Task: estimate the DFT (PBEsol) result for sodium silicide in C2/c (+2.4% biaxial strain in the (001) plane, other dimensions held).
Answer: direction-averaged hole mass mh (harmonic mean) 0.729 mₑ, strain energy 2.440 meV/atom and average of the two in-plane principal stresses (tension taken as positive) 1.001 GPa

Task: estimate the DFT (PBE) result for Pb2ZrSnO6 in Pmm2.
Answer: direction-averaged hole mass mh (harmonic mean) 0.691 mₑ

Task: estimate the DFT (PBE) result for ordered Ge0.5Si0.5O2 in C2 (remark: doubtful).
Answer: direction-averaged hole mass mh (harmonic mean) 3.514 mₑ

Q: What does DFT-LDA give for Hg2ZnTe3 in C2 (+2% biaxial strain in the (001) plane)?
A: The direction-averaged hole mass mh (harmonic mean) is 0.521 mₑ.

Q: What does DFT-LDA give for CsNaF2 in P4/mmm (remark: doubtful)?
A: The direction-averaged hole mass mh (harmonic mean) is 1.460 mₑ.

Task: estimate the DFT (PBE) result for kesterite Ag2ZnSiSe4 (+1% uniaxial strain along [100]) (remark: doubtful).
Answer: direction-averaged hole mass mh (harmonic mean) 0.281 mₑ

Task: estimate the r2SCAN meta-GGA result for calcium manganite in I4/mcm (remark: doubtful).
Answer: direction-averaged hole mass mh (harmonic mean) 1.471 mₑ

Q: What does rev-vdW-DF2 give for SiWO5 in Pm (+0.5% biaxial strain in the (001) plane) (remark: doubtful)?
A: The direction-averaged hole mass mh (harmonic mean) is 4.799 mₑ.

Task: estimate the MS2 result for AlB3N3As in Pmm2 (remark: doubtful).
Answer: direction-averaged hole mass mh (harmonic mean) 0.413 mₑ

Q: What does GFN1-xTB (tight binding) give for ordered Ge0.125Si0.875 in R3m (+0.8% biaxial strain in the (0001) plane)?
A: The direction-averaged hole mass mh (harmonic mean) is 0.303 mₑ.

Task: estimate the rev-vdW-DF2 result for WMo3O8 in P-6m2 (+2% uniaxial strain along [1-100]).
Answer: direction-averaged hole mass mh (harmonic mean) 0.521 mₑ, strain energy 5.754 meV/atom and σ_uniaxial (tensile > 0) 8.053 GPa

Task: estimate the r2SCAN meta-GGA result for SiSe2 in P6222.
Answer: direction-averaged hole mass mh (harmonic mean) 0.859 mₑ